DFT results

Calculations on K2CdCr2O8·2H2O in P-1, triclinic with r2SCAN yield an average vibrational frequency of the potassium atoms of 126 cm-1, an average vibrational frequency of the cadmium atoms of 119 cm-1, an average vibrational frequency of the chromium atoms of 444 cm-1, an average vibrational frequency of the oxygen atoms of 420 cm-1 and an average vibrational frequency of the hydrogen atoms of 1663 cm-1.

Calculations on Pa2N3Cl in C2/m with r2SCAN+rVV10 yield an average vibrational frequency of the protactinium atoms of 141 cm-1, an average vibrational frequency of the nitrogen atoms of 465 cm-1 and an average vibrational frequency of the chlorine atoms of 166 cm-1.

Calculations on BaSrCa2Te4 in P2/m, monoclinic with r2SCAN+rVV10 yield an average vibrational frequency of the barium atoms of 90 cm-1, an average vibrational frequency of the strontium atoms of 102 cm-1, an average vibrational frequency of the calcium atoms of 152 cm-1 and an average vibrational frequency of the tellurium atoms of 89 cm-1.

Calculations on Ag2Cr2TiS6 in P-31m, trigonal with r2SCAN yield an average vibrational frequency of the silver atoms of 59 cm-1, an average vibrational frequency of the chromium atoms of 217 cm-1, an average vibrational frequency of the titanium atoms of 171 cm-1 and an average vibrational frequency of the sulfur atoms of 249 cm-1.

Calculations on SmPd2Al3 in P6/mmm, hexagonal with r2SCAN yield an average vibrational frequency of the samarium atoms of 102 cm-1, an average vibrational frequency of the palladium atoms of 118 cm-1 and an average vibrational frequency of the aluminum atoms of 257 cm-1.

Calculations on Sc3AsSe2 in Immm, orthorhombic with r2SCAN yield an average vibrational frequency of the scandium atoms of 179 cm-1, an average vibrational frequency of the arsenic atoms of 180 cm-1 and an average vibrational frequency of the selenium atoms of 153 cm-1.

Calculations on antiperovskite Co3CuN with r2SCAN yield an average vibrational frequency of the cobalt atoms of 211 cm-1, an average vibrational frequency of the copper atoms of 151 cm-1 and an average vibrational frequency of the nitrogen atoms of 633 cm-1.

Calculations on YbCu2 in Imma, orthorhombic with r2SCAN yield an average vibrational frequency of the ytterbium atoms of 86 cm-1 and an average vibrational frequency of the copper atoms of 136 cm-1.

Calculations on CaAl2As2O7 in R32, rhombohedral with r2SCAN yield an average vibrational frequency of the calcium atoms of 184 cm-1, an average vibrational frequency of the aluminum atoms of 485 cm-1, an average vibrational frequency of the arsenic atoms of 239 cm-1 and an average vibrational frequency of the oxygen atoms of 462 cm-1.

Calculations on CaAlSiH in P3m1, trigonal with r2SCAN yield an average vibrational frequency of the calcium atoms of 148 cm-1, an average vibrational frequency of the aluminum atoms of 291 cm-1, an average vibrational frequency of the silicon atoms of 269 cm-1 and an average vibrational frequency of the hydrogen atoms of 960 cm-1.

Calculations on Sr2Cu3O4Cl2 in I4/mmm, tetragonal with r2SCAN yield an average vibrational frequency of the strontium atoms of 124 cm-1, an average vibrational frequency of the copper atoms of 219 cm-1, an average vibrational frequency of the oxygen atoms of 391 cm-1 and an average vibrational frequency of the chlorine atoms of 135 cm-1.

With r2SCAN, we obtain for strontium disulfide in I4/mcm, tetragonal an average vibrational frequency of the strontium atoms of 117 cm-1 and an average vibrational frequency of the sulfur atoms of 223 cm-1.

Calculations on GaGeSb in P-3m1, trigonal with r2SCAN+rVV10 yield a centroid of the phonon DOS of 157 cm-1, a TD derived from the average phonon frequency of 302 K, a maximum phonon gap of 0 cm-1, a ZPE of 29.2 meV/atom and a specific heat at constant volume at 298 K of 0.267 J g⁻¹ K⁻¹.

With r2SCAN+U, we obtain for Co5AlO8 in R-3m, rhombohedral an average vibrational frequency of the cobalt atoms of 302 cm-1, an average vibrational frequency of the aluminum atoms of 428 cm-1 and an average vibrational frequency of the oxygen atoms of 528 cm-1.

With r2SCAN, we obtain for CaCuF4 in I4/mcm an average vibrational frequency of the calcium atoms of 231 cm-1, an average vibrational frequency of the copper atoms of 216 cm-1 and an average vibrational frequency of the fluorine atoms of 291 cm-1.

With r2SCAN, we obtain for Ba2TmCu3O6 in P4/mmm, tetragonal an average vibrational frequency of the barium atoms of 102 cm-1, an average vibrational frequency of the thulium atoms of 119 cm-1, an average vibrational frequency of the copper atoms of 207 cm-1 and an average vibrational frequency of the oxygen atoms of 370 cm-1.